Calculated properties

Formula & Symmetry & Case & Method & Remark & Result \\
\hline
Rb$_2$YScS$_4$ & P2/m, No. 10 & - & r2SCAN & - & formation energy -2.1 eV/atom \\
YBaCuFeO$_5$ & P4mm, No. 99 & - & HSE06 & not the ground state; doubtful & computed band gap E$_g$ 1.1 eV \\
NaBa2CsCl6 & R3 & - & SCAN & - & average electron effective mass 0.47 m0 \\
Ba$_3$SiS$_5$ & I4/mcm, No. 140 & - & r2SCAN & - & computed band gap E$_g$ 2.6 eV \\
SrIr2As2 & I4/mmm & - & HSE06 & - & lowest optical-branch frequency at the BZ center (negative for an imaginary mode) 89.24 cm^-1 \\
Rh5Mg & Cmmm & - & r2SCAN & - & formation energy -0.1 eV/atom \\
Pd6AgAu3In2 & Cm & - & HSE06 & - & formation energy -0.5 eV/atom \\
HfTiN2 & P-3m1 & - & r2SCAN & - & density of electronic states g(E) within roughly 0.2 eV on either side of the Fermi level 0.320 states/eV per atom \\
La$_2$InCuSi$_2$ & P-6m2, No. 187 & on the lattice of La2AgCuSi2 & r2SCAN & doubtful & unscreened plasma frequency along c 2.047 eV; c-axis resistivity scaling figure of merit (ρ$_{0λ}$) 26.88 10⁻¹⁶ Ω m² \\
VCo$_3$Al$_2$ & P4/mmm, No. 123 & +1.2% uniaxial strain along [001] & r2SCAN & - & magnetic moment 0.4 Bohr magnetons per atom \\
Ge$_3$N$_2$O$_3$ & Cmcm, No. 63 & - & HLE16 & doubtful & directionally averaged hole effective mass (harmonic mean) 1.010 m0 \\
NaInO2 & I-42d & - & r2SCAN & - & ε(0) 7 \\